Formula; Symmetry; System; Method; Remark; Result
In2O3 (Ia-3) with S on 2.08% of the O sites (9.5×10²⁰ cm⁻³); -; periodic array of neutral dopants, at the undoped r2SCAN lattice, no spin-orbit coupling; LAK on r2SCAN geometries; not checked against measurements; dopant scattering strength for electrons 1.21 eV from the band edge at scattering vector 0.62 Å⁻¹, as rms matrix element times cell volume 34 eV Å³
clean (111) surface of nickel; -; "Zn atom (in C2H5Zn; bonded to C, and to 3 Ni of the surface) of the adsorbed product of the step ZnEt2 → ZnEt* + Et*, coverage 1.20 per nm²"; PBEsol ΔSCF on r2SCAN+rVV10 geometries; "not checked against measurements; the product may have lower forms"; work-function-corrected Zn 2p3/2 core-level shift relative to Zn bonded to 2 C in gaseous ZnEt2 (adsorbate-free surface Φ added) -2.10 eV
reaction Ru(Me-amd)2(CO)2* → Ru(Me-amd)2(CO)* + CO* on Ru(0001) precovered with 4.4 C2H5 per nm²; -; 1.59 nm² cell, Me-amd: N,N'-dimethylacetamidinate; harmonic transition-state theory on RPBE//rev-vdW-DF2; "the barrier may be too high, as the path starts above the reactants' lowest state; the layer rearranges into a higher form than its reference, and a lower one may exist; the search may have missed a lower arrangement of the layer; may be too fast, as any rise to the separated fragments isn't counted"; log10 of the reactive sticking probability at 300 °C, assuming no blocking by the layer -39.7
wurtzite AlN; P6_3mc, hexagonal; Hf_{Al}-B_{Al} pair, charge -1, C1 symmetry, atom: the defect's B, with 3 N, 1 Al and 1 Hf as neighbours; RPBE at r2SCAN's lattice; the ground state's spin is unsure; Einstein wavenumber ν̃_E in the stiffest direction with the remaining atoms held fixed 694 cm-1